DFT results

triclinic Nb3MoMn8 (P1, No. 1) was studied in r2SCAN, where its plasma energy ħω_p equals 1.11 eV, its root-mean-square Fermi velocity equals 0.96 ×10⁵ m/s, its ρλ equals 41.1 ×10⁻¹⁶ Ω m², its ωp,min equals 1.00 eV, its ωp,max equals 1.28 eV and its electrical resistivity times electron mean free path (ρ·λ) for transport along the best axis equals 32.7 ×10⁻¹⁶ Ω m².
Within r²SCAN+U, orthorhombic YVO3 (Imma, No. 74) is found to have a me* along a of 2.4 m₀, an electron effective mass along [010] of 5.8 m₀ and an effective electron mass in the c direction of 8.1 m₀.
tetragonal BaGaAlSe4 (P4/nbm, No. 125) was studied in r²SCAN+rVV10, where its modulus of the gallium nuclear quadrupole coupling e²Qq/h equals 7.04 MHz, its highest Ga NQR frequency equals 3.52 MHz, its zz component of the Al electric-field-gradient tensor in its principal axis system equals -0.40 ×10²¹ V/m², its EFG asymmetry parameter η at the Al site equals 0.00, its modulus of the aluminum nuclear quadrupole coupling e²Qq/h equals 1.41 MHz and its highest Al NQR frequency equals 0.424 MHz.
orthorhombic V2CrSi (Ama2, No. 40) was studied in r2SCAN (remark: metallic, and in good metals electrons carry most of the heat), where its bulk-to-shear modulus ratio equals 1.71, its longitudinal speed of sound equals 8.10 km s⁻¹, its transverse sound velocity equals 4.65 km s⁻¹, its mean sound speed equals 5.16 km s⁻¹, its Debye temperature θD equals 668 K and its minimum lattice thermal conductivity κ_min equals 1.8 W m-1 K-1.
Y3Co4Si4 (I-43m) was studied in r²SCAN + SOC, where its μ_orb of Co (spins ∥ a) equals 0.024 Bohr magnetons.
Within r2SCAN, orthorhombic Ca5Al2 (Ibam, No. 72) is found to have a volume-specific absorption cross-section σ_abs/V of a small sphere in H₂O (400–700 nm) of 29 μm²/μm³ and a volume-specific absorption cross-section σ_abs/V of a small sphere in H₂O (700–1350 nm) of 5.6 μm²/μm³.
tetragonal Cu6TiTaS8 (P-4m2, No. 115) was studied in r2SCAN, where its volume-specific absorption cross-section σ_abs/V of a small sphere in H₂O (400–700 nm) equals 2.5 μm²/μm³ and its volume-specific absorption cross-section σ_abs/V of a small sphere in H₂O (700–1350 nm) equals 1.5 μm²/μm³.
Ca4Bi6O13 (Amm2) was studied in r2SCAN, where its zz component of the Ca electric-field-gradient tensor in its principal axis system equals 1.85 ×10²¹ V/m², its EFG asymmetry parameter η at the Ca site equals 0.15, its modulus of the calcium nuclear quadrupole coupling e²Qq/h equals 1.82 MHz and its highest Ca NQR frequency equals 0.389 MHz.
Within r2SCAN, Y2CoAu (P4/mmm) is found to have a volume-specific absorption cross-section σ_abs/V of a small sphere in H₂O (400–700 nm) of 20 μm²/μm³ and a volume-specific absorption cross-section σ_abs/V of a small sphere in H₂O (700–1350 nm) of 8.5 μm²/μm³.
monoclinic ZnHSe (C2/m, No. 12) was studied in r²SCAN+rVV10, where its electron effective mass along [010] equals 0.16 m₀ and its me* along a equals 0.16 m₀.
orthorhombic IrPt5 (Cmmm, No. 65) was studied in r2SCAN, where its bulk modulus B equals 287 GPa.
orthorhombic K2ZrH6 (Ama2, No. 40) was studied in r2SCAN, where its bulk modulus B equals 35 GPa.